First-principles data

bare Mo(110) versus amorphous SiO2 with 4.1 OH per nm², initial uptake of bis(diethylamino)silane after the inhibitor aniline (100 Pa; a full layer wherever it stays), precursor at 10 Pa | transition-state theory on optB88-vdW//r2SCAN+rVV10 (no better than guessing on published processes) (remark: r2SCAN+rVV10 missed its lab check on sticking probabilities; first steps on ideal surfaces, not a film's selectivity; one patch of a glass that a learned potential made; the reference surface relaxed to a lower form; the slab has a lower form; this approach missed its lab check on selectivity; uptake on Mo(110) may be too high) | log10 of the uptake rate on Mo(110) over that on SiO2 (150 °C) -16.6 | log10 of the uptake rate on Mo(110) over that on SiO2 (250 °C) -14.8 | log10 of the uptake rate on Mo(110) over that on SiO2 (350 °C) -13.3